DFT results

Q: What does hybrid DFT (HSE06) give for AlSmCaSiO6 in R3, rhombohedral (remark: 4f levels left out)?
A: The calculated direct gap E_g^dir is 6.55 eV.

Task: estimate the DFT (r2SCAN) result for Al13Li12O26 in P-1, triclinic.
Answer: shear modulus of elasticity 101 GPa and Young's modulus 247 GPa

Q: What does DFT (r2SCAN) give for La5IrS4 in I4/m?
A: The bulk modulus B is 73 GPa.

Q: What does DFT (r2SCAN) give for SnK2O2 in P2_12_12_1, orthorhombic?
A: The bulk modulus B is 25 GPa.

Task: estimate the r2SCAN+rVV10 result for AgKS in Cmcm, orthorhombic.
Answer: net spin moment 0.0 μ_B/atom

Q: What does DFT (r2SCAN) give for Pt2SmGe2 in P4/nmm, tetragonal (remark: 4f moments left out)?
A: The net spin moment is 0.0 μ_B/atom.

Task: estimate the the study of doping limits (r2SCAN, against HSE06's band edges) result for TiHgLa2O6 in P2_1/c, monoclinic.
Answer: E_F − E_V at the p-type doping limit 1.47 eV and n-type pinning energy below the CBM 1.92 eV

Task: estimate the G0W0 with the Bethe-Salpeter equation (from r2SCAN) result for O3-NaScO2 in R-3m.
Answer: lowest zero-momentum exciton energy E_X (G0W0/BSE) 6.37 eV and calculated binding energy of the exciton associated with the optical gap 1.24 eV

Q: What does r2SCAN+rVV10 give for the (0001) In5Tl4NaSe10 surface in R-3m, rhombohedral (remark: may be polar)?
A: The surface energy is 0.7 J m⁻².

Task: estimate the r2SCAN+U+rVV10 result for CuMg2O3 in Immm.
Answer: mass density 4.78 g/cc and decomposition energy (negative if stable) 63 meV atom⁻¹

Q: What does r2SCAN+rVV10 give for K5As4 in C2, monoclinic?
A: The atomic volume is 36 Å³ per atom.

Task: estimate the r2SCAN+rVV10 result for Sn2Ni10CsTe4 in P4/mmm, tetragonal.
Answer: atomic volume 20 Å³ per atom

Task: estimate the DFT (r2SCAN) result for the (331) AlNbScLi surface in F-43m, cubic.
Answer: surface energy 1.6 J m⁻²

Task: estimate the DFT (r2SCAN) result for the (10-10) Ga2Ni2Ge surface in P-3m1, trigonal (spin polarization neglected).
Answer: work function φ 4.7 eV

Task: estimate the hybrid DFT (HSE06) result for Ba5Mo4SbO8F21 in P1.
Answer: calculated direct gap E_g^dir 3.71 eV and calculated band gap including spin-orbit coupling 3.67 eV

Task: estimate the DFT (r2SCAN) result for HfZr2Ru2Pd2 in I4/mmm.
Answer: bulk modulus B 183 GPa

Q: What does DFT (r2SCAN) give for Sc2SiAs in Cmcm, orthorhombic?
A: The net spin moment is 0.0 μ_B/atom.

Task: estimate the RPA, on RPBE's structures result for the (100) In3Rh2Sb surface in Pn-3m, cubic.
Answer: ΔE_ads of CO at the RPA level -1.37 eV

Task: estimate the DFT (r2SCAN) result for Ba3H in P6_322, hexagonal.
Answer: mass density 3.81 g/cc, cohesion energy 2.32 eV per atom and Fermi-level density of states 0.38 per eV per atom

Task: estimate the hybrid DFT (HSE06) result for ordered In0.5Al0.5N in Cm, monoclinic.
Answer: calculated band-gap energy 2.5 eV
In experiments on In0.5Al0.5N (alloy, wurtzite, P63mc), the optical gap is 2.56 eV (film, sputtered on sapphire, degenerate n-type 10^20-10^21 cm-3, Burstein-Moss shifted).

Q: What does band alignment in G0W0 (on r2SCAN's bands) give for the (001) ordered Cd0.125Zn0.875P2 surface in C2, monoclinic?
A: The E_vac − E_VBM at the G0W0 level is 5.25 eV and the G0W0 electron affinity of the most stable surface is 3.10 eV.

Q: What does DFT (r2SCAN) give for Cr4V16AsTe15 in Pm?
A: The net spin moment is 0.0 μ_B/atom.

Task: estimate the DFT (r2SCAN) result for chalcopyrite In0.5Ga0.5P.
Answer: shear modulus of elasticity 44 GPa and Young's modulus 112 GPa

Q: What does DFT (r2SCAN) give for the (100) FeTaGe surface in F-43m, cubic?
A: The surface energy is 2.2 J m⁻².